Ta-W-Mo compound Ta2W3Mo2 (space group C2/m, monoclinic), hafnium on the tantalum site (Hf(Ta)), 1 of 8 replaced; HSE06 (remark: doubtful: it includes the strain energy of another functional's geometry); substitution energy E_sub: 1.00 eV
CaLaPt4Sn2 (space group P-6m2), In substituting for Sn, 1 in 8; r²SCAN+SOC; substitution energy E_sub: 0.02 eV
TiMoC (titanium molybdenum carbide) (space group R3m, rhombohedral), boron on the carbon site (B(C)) (site 2 of 2), 1 of 8 replaced; PBEsol; substitution energy E_sub: 0.67 eV
InAl6Sb7 (indium aluminum antimonide) (space group R3m, rhombohedral), gallium on the indium site (Ga(In)), 1 of 4 replaced; r2SCAN; substitution energy E_sub: -0.11 eV
ordered MoS0.25Se0.5Te1.25 (space group Cm, monoclinic), arsenic on the selenium site (As(Se)) (site 2 of 2), 1 of 4 replaced; HSE06 (remark: doubtful: it includes the strain energy of another functional's geometry); substitution energy E_sub: 1.44 eV
2H-SnS2 (space group P-3m1), Ta substituting for Sn, 1 in 9; MACE-MPA-0+D3(BJ) (machine-learned potential); substitution energy E_sub: -1.50 eV
V-Ru-Fe compound V2Ru3Fe3 (space group R3m, rhombohedral), tungsten on the vanadium site (W(V)) (14-fold site), 1 of 8 replaced; optPBE-vdW (remark: doubtful: it includes the strain energy of another functional's geometry); substitution energy E_sub: 0.66 eV
Hg2Zn4SeTe5 (space group P3m1, trigonal), antimony on the zinc site (Sb(Zn)) (site 1 of 4), 1 of 12 replaced; SevenNet-l3i5 (machine-learned potential); substitution energy E_sub: 1.44 eV
Pd-Al compound PdAl3 (space group P2_1/m, monoclinic), zinc on the aluminum site (Zn(Al)) (3-fold site), 1 of 36 replaced; PET-MAD-S 1.6 (machine-learned potential) (remark: doubtful); substitution energy E_sub: 0.01 eV
YSc4O (space group Cmcm), Ta substituting for Y, 1 in 4; BEEF-vdW; substitution energy E_sub: 0.35 eV
Y4SiSb2 (space group I-42d, tetragonal), titanium on the yttrium site (Ti(Y)), 1 of 16 replaced; r²SCAN+D3(BJ) (remark: doubtful: it includes the strain energy of another functional's geometry); substitution energy E_sub: 1.25 eV
Ti-Nb-Ga compound TiNb6Ga (space group Amm2, orthorhombic), tungsten on the titanium site (W(Ti)), 1 of 4 replaced; PBEsol; substitution energy E_sub: 0.47 eV
ScIn2N3 (scandium indium nitride) (space group P-3m1, trigonal), magnesium on the scandium site (Mg(Sc)), 1 of 4 replaced; mBEEF (remark: doubtful: it includes the strain energy of another functional's geometry); substitution energy E_sub: 3.43 eV
chalcopyrite cadmium germanium phosphide, vanadium on the germanium site, 1 of 8 replaced; HSE06; substitution energy E_sub: -0.21 eV
elpasolite-type K2LiFeF6, bromine on the fluorine site (Br(F)), 1 of 24 replaced; r²SCAN-L (remark: doubtful: it includes the strain energy of another functional's geometry); substitution energy E_sub: 3.50 eV
Pb3Sn2HgTe6 (lead tin mercury telluride) (space group Pm, monoclinic), bismuth on the lead site (Bi(Pb)) (site 2 of 3), 1 of 6 replaced; PBEsol; substitution energy E_sub: 0.23 eV